First-principles data

crystal & space group & system & experiment & functional & result \\
\hline
orthorhombic BeSiN$_{2}$ & - & - & density = 3.24 g/cm³ (298 K, X-ray) & DFT-r2SCAN & density 3.24 g/cm^3; crystal binding energy relative to isolated atoms 5.91 eV per atom \\
Bi$_{4}$Sb$_{2}$Se$_{9}$ & P$\bar{3}$m1 & spin polarization neglected & - & r2SCAN+rVV10 & density 6.98 g/cm^3; crystal binding energy relative to isolated atoms 3.05 eV per atom \\
Bi$_{2}$NiHfO$_{6}$ & Pc & - & - & r2SCAN+U+rVV10 & density 9.53 g/cm^3; decomposition energy ΔE$_{d}$ (compound minus competing phases) 43 meV per atom \\
Ge$_{3}$MoN$_{3}$ & P2$_{1}$/c & - & - & DFT-r2SCAN & density 6.30 g/cm^3; decomposition energy ΔE$_{d}$ (compound minus competing phases) 76 meV per atom; crystal binding energy relative to isolated atoms 4.70 eV per atom; D(E$_{F}$) 0.11 per eV per atom \\
2H-BaMnO$_{3}$ & P6$_{3}$/mmc & - & BaMnO3 (β, hexagonal, P63/mmc): density = 6.07 g/cm³ (pycnometry) & DFT-r2SCAN & density 5.88 g/cm^3; crystal binding energy relative to isolated atoms 5.38 eV per atom \\
Cs$_{2}$SrSnI$_{6}$ & P2$_{1}$/c & - & - & r2SCAN+rVV10 & density 4.59 g/cm^3; decomposition energy ΔE$_{d}$ (compound minus competing phases) -2 meV per atom; crystal binding energy relative to isolated atoms 3.06 eV per atom \\
Fe$_{2}$NiPdAl$_{4}$ & P4/mmm & - & - & r2SCAN+rVV10 & density 6.33 g/cm^3; crystal binding energy relative to isolated atoms 4.77 eV per atom; D(E$_{F}$) 0.30 per eV per atom \\
Mg$_{2}$SiO$_{4}$ & Imm2 & - & Mg2SiO4 (forsterite, Pnma): density = 3.22 g/cm³ (specific gravity) & DFT-r2SCAN & density 3.28 g/cm^3; decomposition energy ΔE$_{d}$ (compound minus competing phases) 251 meV per atom; crystal binding energy relative to isolated atoms 5.61 eV per atom \\
Nb$_{2}$Cu$_{2}$B & Cmcm & - & - & DFT-r2SCAN & density 8.23 g/cm^3; decomposition energy ΔE$_{d}$ (compound minus competing phases) 147 meV per atom; crystal binding energy relative to isolated atoms 5.58 eV per atom; D(E$_{F}$) 0.59 per eV per atom \\
Sc$_{3}$PtZn$_{2}$ & P$\bar{3}$m1 & - & - & DFT-r2SCAN & density 7.06 g/cm^3; decomposition energy ΔE$_{d}$ (compound minus competing phases) -4 meV per atom; crystal binding energy relative to isolated atoms 4.18 eV per atom; D(E$_{F}$) 0.64 per eV per atom \\
TiO(NO$_{3}$)$_{2}$ & I$\bar{4}$ & - & - & r2SCAN+rVV10 & density 2.01 g/cm^3; decomposition energy ΔE$_{d}$ (compound minus competing phases) 58 meV per atom; crystal binding energy relative to isolated atoms 4.58 eV per atom \\
Ti3NbAs5 & P-62m & - & - & r2SCAN+rVV10 & density 6.45 g/cm^3; decomposition energy ΔE$_{d}$ (compound minus competing phases) 267 meV per atom; crystal binding energy relative to isolated atoms 4.76 eV per atom; D(E$_{F}$) 0.45 per eV per atom \\